Q: What does r2SCAN+SOC give for a neutral Laᵢ center in tetragonal La₂ScGe₂ (space group P4/mbm) (30-atom cell, chemical potentials of the pure elements)?
A: The ΔEf is 3.43 eV.

Task: estimate the mBEEF result for a neutral Hᵢ center in tetragonal BaTiN₂ (space group P4/nmm) (32-atom cell, chemical potentials of the pure elements) (remark: doubtful: it includes the strain energy of another functional's geometry).
Answer: ΔEf 1.01 eV

Task: estimate the HSE06 result for a neutral Hᵢ center in monoclinic Zn₄HfSnO₈ (space group P2/m) (28-atom cell, chemical potentials of the pure elements) (remark: doubtful: it includes the strain energy of another functional's geometry).
Answer: ΔEf 0.93 eV

Task: estimate the LDA result for a neutral Hᵢ center in tetragonal PH₄Br (space group P4/nmm) (48-atom cell, chemical potentials of the pure elements) (remark: doubtful: it includes the strain energy of another functional's geometry).
Answer: ΔEf 2.65 eV

Task: estimate the r2SCAN-L result for a neutral W vacancy (site 2 of 2) in W2TiMoTe8 (space group P3m1) (36-atom cell, from the pure elements) (remark: doubtful: it includes the strain energy of another functional's geometry).
Answer: ΔEf 2.88 eV

Task: estimate the r2SCAN+SOC result for a neutral V_In center in cubic ordered Zr₃In₀.₅Al₀.₅ (space group Pm3̄) (32-atom cell, chemical potentials of the pure elements).
Answer: ΔEf 3.81 eV

Task: estimate the SevenNet-0 (machine-learned potential) result for a neutral H interstitial in CsH4AlO2F4 (space group C2/c) (24-atom cell, from the pure elements).
Answer: ΔEf 2.55 eV

Task: estimate the PBEsol result for a neutral Nb vacancy (site 3 of 5) in TaNb14Rh (space group P4/mmm) (32-atom cell, from the pure elements).
Answer: ΔEf 3.21 eV

Q: What does PBEsol give for a neutral Mo vacancy in V2MoSi (space group P42/mmc) (32-atom cell, from the pure elements)?
A: The ΔEf is 2.77 eV.

Q: What does PBEsol give for a neutral Ba_K center in orthorhombic K₂BaCuN₆O₁₂ (space group Fmmm) (44-atom cell, chemical potentials of the pure elements)?
A: The ΔEf is -2.10 eV.

Q: What does SOGGA give for a neutral N vacancy (site 1 of 2) in Ga5N2PAs2 (space group Cm) (30-atom cell, from the pure elements) (remark: doubtful: it includes the strain energy of another functional's geometry)?
A: The ΔEf is 0.83 eV.

Q: What does PBEsol give for a neutral Ag_Pd center in orthorhombic ScPdAg (space group Cmcm) (36-atom cell, chemical potentials of the pure elements)?
A: The ΔEf is 1.14 eV.